First-principles data

Within DFT (r2SCAN), Sc2NiCu (No. 225) is found to have a stiffness coefficient c11 of 159 GPa, a stiffness coefficient c12 of 80.2 GPa and a stiffness coefficient c44 of 45.7 GPa.
Li3MnSbO6 (No. 5) was studied in r2SCAN+U, where its average net Bader charge per Li atom equals 0.91 e, its average net Bader charge per Mn atom equals 1.98 e, its average net Bader charge per Sb atom equals 3.02 e and its average net Bader charge per O atom equals -1.29 e.
Within DFT (r2SCAN), Zr2TiNi4As4 (No. 6) is found to have a Bader volume averaged over Zr sites of 13.4 Å3, a Bader volume averaged over Ti sites of 10.3 Å3, a Bader volume averaged over Ni sites of 12.9 Å3 and a Bader volume averaged over As sites of 20.4 Å3.
Within DFT (r2SCAN), K2Mg(SeO3)2 (No. 166) is found to have a volume of 15 A^3/atom.
Ti4NbRu (No. 12) was studied in DFT (r2SCAN), where its stiffness coefficient c11 equals 251 GPa, its stiffness coefficient c12 equals 117 GPa, its stiffness coefficient c13 equals 97.9 GPa, its stiffness coefficient c22 equals 213 GPa, its stiffness coefficient c23 equals 121 GPa and its stiffness coefficient c33 equals 233 GPa.
Li6ZnF8 (Fm-3m) was studied in DFT (r2SCAN), where its formation energy from the elements equals -3.0 eV per atom.
Ag2PdCr2S6 (No. 12) was studied in DFT (r2SCAN), where its principal EFG component Vzz at the Ag site equals -20.2 ×10²¹ V/m², its EFG asymmetry parameter η at the Ag site equals 0.07, its principal EFG component Vzz at the Cr site equals 1.98 ×10²¹ V/m², its EFG asymmetry parameter η at the Cr site equals 0.02, its unsigned quadrupole coupling constant (QCC) of Cr equals 7.19 MHz and its frequency of the uppermost Cr NQR line equals 3.60 MHz.
Within DFT (r2SCAN), Na3La9O3(BO3)8 (No. 189) is found to have an average net Bader charge per Na atom of 0.89 e, an average net Bader charge per La atom of 2.21 e, an average net Bader charge per B atom of 2.40 e and an average net Bader charge per O atom of -1.55 e.
Sc2ZrN2 (No. 166) was studied in DFT (r2SCAN), where its net magnetic moment μ equals 0.0 μ_B/atom.
Within DFT (r2SCAN), Mn5Fe2 (No. 15) is found to have an average net Bader charge per Mn atom of 0.11 e and an average net Bader charge per Fe atom of -0.29 e.
Y5AuSn3 (No. 193) was studied in DFT (r2SCAN), where its net magnetic moment μ equals 0.1 μ_B/atom.
Sr3Au4In2Ga2 (No. 164) was studied in DFT (r2SCAN), where its ε″ (interband, 0.5 eV) equals 48, its ε″ (interband, 0.75 eV) equals 19, its ε″ (interband, 1 eV) equals 16, its ε″ (interband, 1.25 eV) equals 19, its ε″ (interband, 1.5 eV) equals 20 and its ε″ (interband, 2 eV) equals 13.